First-principles data

clean TiN(100), surface Ti atom (bonded to 5 N, and to Si of the adsorbate; level with the adsorbate-free surface's top heavy atom) beside intact adsorbed SiH2I2, surface coverage 0.86 nm⁻² by RPBE ΔSCF on r2SCAN+rVV10 geometries (remark: its lab check passed, but had no case like this; partly dissociated, with a bond stretched by over 18%; its calibration, in a metal, may not carry over) => Ti 2p3/2 core-level binding energy (CLBE, Fermi-level reference, aligned to one measured peak) 454.82 eV
bare C54-TiSi2(001), surface Ti atom (bonded to 8 Si, and to C of the adsorbate; level with the adsorbate-free surface's top heavy atom) beside reacted octafluorocyclobutane (split into F (on Ti), C4F5 (on Ti) and 2 × F (on Si and Ti)), coverage 0.64 per nm² by r2SCAN ΔSCF on r2SCAN+rVV10 geometries (remark: its lab check passed, but had no case like this; the thin slab distorts; the surface is metastable, as it has a lower form; its calibration, in a metal, may not carry over; other products may be lower) => Ti 2p3/2 core-level binding energy (CLBE, Fermi-level reference, aligned to one measured peak) 453.92 eV